Simulation summary

LDA predicts that NiCo2SiGe in P-6m2 (+3% biaxial strain in the (0001) plane, other dimensions held) has a N(E) within ~0.2 eV of E$_{F}$ of 1.060 states/eV per atom.